Simulation summary

Sc3Ga2N5 in C2/m, (100) surface, 9.0 Å film by PW91 -> ionization potential (IP) 4.1 eV
chalcopyrite MgN2Si (110), thickness t = 6.5 Å by HSE06@PBE -> ionization potential (IP) 6.1 eV